Compound & Space group & Method & Shear modulus of elasticity [GPa] & Modulus of elasticity [GPa] & Poisson ratio (ν) & ρ [g/cm3] & Hydrostatic bulk modulus [GPa] & Universal anisotropic index \\
\hline
Li4CrSbO6 & C2 & r²SCAN+U & 71.6 & 176 & 0.23 & 4.50 & 108 & 1.2 \\
bismuth chromium selenide (Bi$_3$CrSe$_6$) & P2$_1$/m & r²SCAN+rVV10 & 14.4 & 38.2 & 0.33 & 7.00 & 35.4 & 2.8 \\
palladium indium boride (Pd$_6$In$_2$B) & Fm$\bar{3}$m & r²SCAN & 36.5 & 102 & 0.39 & 10.7 & 162 & 0.04 \\
intermetallic Sc$_3$PdGa$_2$ & P4/mmm & r²SCAN & 42.7 & 112 & 0.30 & 5.72 & 95.0 & 1.1 \\
intermetallic Sc$_3$MgZn$_8$ & P3m1 & r²SCAN & 57.3 & 141 & 0.23 & 5.76 & 87.7 & 0.10 \\
manganese gallium carbide (Mn$_3$GaC) & Pm$\bar{3}$m & r²SCAN & 69.1 & 173 & 0.25 & 6.50 & 115 & 0.62 \\
Ru3RhGa4 & Pmmm & r²SCAN & 101 & 264 & 0.30 & 10.6 & 223 & 0.10 \\
NiRhIr & Imm2 & r²SCAN & 145 & 374 & 0.29 & 15.2 & 297 & 0.39 \\